r2SCAN meta-GGA predicts that La6Rh3Sn (space group P21/m) has a free-carrier plasma frequency of 1.60 eV, a square root of the mean-square Fermi velocity of 1.94 ×10⁵ m/s, a resistivity–mean free path product (ρλ) of 41.0 ×10⁻¹⁶ Ω m², a lowest plasma frequency ω<sub>p</sub> of 1.38 eV, a largest intraband plasma frequency of 1.72 eV and a best-axis ρλ of 36.5 ×10⁻¹⁶ Ω m².

r2SCAN meta-GGA gives tetragonal AlHf<sub>5</sub>In<sub>2</sub> (space group #139) a free-carrier plasma frequency of 3.68 eV, a square root of the mean-square Fermi velocity of 3.74 ×10⁵ m/s, a resistivity–mean free path product (ρλ) of 15.1 ×10⁻¹⁶ Ω m², a lowest plasma frequency ω<sub>p</sub> of 2.61 eV, a largest intraband plasma frequency of 4.11 eV and a best-axis ρλ of 12.0 ×10⁻¹⁶ Ω m².

r2SCAN meta-GGA predicts that monoclinic Mg<sub>8</sub>Ni<sub>2</sub>Pd (space group #12) has a free-carrier plasma frequency of 5.33 eV, a square root of the mean-square Fermi velocity of 6.80 ×10⁵ m/s, a resistivity–mean free path product (ρλ) of 12.4 ×10⁻¹⁶ Ω m², a lowest plasma frequency ω<sub>p</sub> of 4.87 eV, a largest intraband plasma frequency of 5.56 eV and a best-axis ρλ of 11.1 ×10⁻¹⁶ Ω m².

r2SCAN meta-GGA gives Pt5CdSb (space group P4/mmm) a free-carrier plasma frequency of 4.81 eV, a square root of the mean-square Fermi velocity of 6.45 ×10⁵ m/s, a resistivity–mean free path product (ρλ) of 15.0 ×10⁻¹⁶ Ω m², a lowest plasma frequency ω<sub>p</sub> of 4.70 eV, a largest intraband plasma frequency of 5.01 eV and a best-axis ρλ of 14.9 ×10⁻¹⁶ Ω m².

r2SCAN meta-GGA gives trigonal BaCa<sub>4</sub>Sr<sub>2</sub> (space group #156) a free-carrier plasma frequency of 1.00 eV, a square root of the mean-square Fermi velocity of 1.71 ×10⁵ m/s, a resistivity–mean free path product (ρλ) of 95.1 ×10⁻¹⁶ Ω m², a lowest plasma frequency ω<sub>p</sub> of 0.52 eV, a largest intraband plasma frequency of 1.17 eV and a best-axis ρλ of 72.5 ×10⁻¹⁶ Ω m².

r2SCAN meta-GGA gives orthorhombic Al<sub>5</sub>Pd<sub>6</sub>Ti (space group #71) a free-carrier plasma frequency of 4.04 eV, a square root of the mean-square Fermi velocity of 4.44 ×10⁵ m/s, a resistivity–mean free path product (ρλ) of 14.1 ×10⁻¹⁶ Ω m², a lowest plasma frequency ω<sub>p</sub> of 3.10 eV, a largest intraband plasma frequency of 4.57 eV and a best-axis ρλ of 11.0 ×10⁻¹⁶ Ω m².

r2SCAN meta-GGA predicts that monoclinic CoGe<sub>2</sub>Hf<sub>2</sub> (space group #12) has a free-carrier plasma frequency of 3.02 eV, a square root of the mean-square Fermi velocity of 3.23 ×10⁵ m/s, a resistivity–mean free path product (ρλ) of 18.8 ×10⁻¹⁶ Ω m², a lowest plasma frequency ω<sub>p</sub> of 2.33 eV, a largest intraband plasma frequency of 3.36 eV and a best-axis ρλ of 15.4 ×10⁻¹⁶ Ω m².

r2SCAN meta-GGA gives MgNbCo2 (space group P4/mmm) a free-carrier plasma frequency of 3.30 eV, a square root of the mean-square Fermi velocity of 3.79 ×10⁵ m/s, a resistivity–mean free path product (ρλ) of 18.2 ×10⁻¹⁶ Ω m², a lowest plasma frequency ω<sub>p</sub> of 1.94 eV, a largest intraband plasma frequency of 3.80 eV and a best-axis ρλ of 13.7 ×10⁻¹⁶ Ω m².

r2SCAN meta-GGA predicts that cubic Ir<sub>3</sub>Sn<sub>7</sub> (space group #229) has a free-carrier plasma frequency of 1.13 eV, a square root of the mean-square Fermi velocity of 3.56 ×10⁵ m/s and a resistivity–mean free path product (ρλ) of 147 ×10⁻¹⁶ Ω m².

r2SCAN meta-GGA predicts that hexagonal calcium disilicide (space group #186) has a free-carrier plasma frequency of 2.27 eV, a square root of the mean-square Fermi velocity of 6.04 ×10⁵ m/s, a resistivity–mean free path product (ρλ) of 60.7 ×10⁻¹⁶ Ω m², a lowest plasma frequency ω<sub>p</sub> of 2.19 eV, a largest intraband plasma frequency of 2.31 eV and a best-axis ρλ of 55.7 ×10⁻¹⁶ Ω m².

r2SCAN meta-GGA predicts that cubic HfIrPdSc (space group #216) has a free-carrier plasma frequency of 4.95 eV, a square root of the mean-square Fermi velocity of 5.36 ×10⁵ m/s and a resistivity–mean free path product (ρλ) of 11.6 ×10⁻¹⁶ Ω m².

r2SCAN meta-GGA gives Hf5ZrIn6 (space group Cmmm) a free-carrier plasma frequency of 4.90 eV, a square root of the mean-square Fermi velocity of 6.05 ×10⁵ m/s, a resistivity–mean free path product (ρλ) of 12.9 ×10⁻¹⁶ Ω m², a lowest plasma frequency ω<sub>p</sub> of 4.02 eV, a largest intraband plasma frequency of 5.36 eV and a best-axis ρλ of 11.0 ×10⁻¹⁶ Ω m².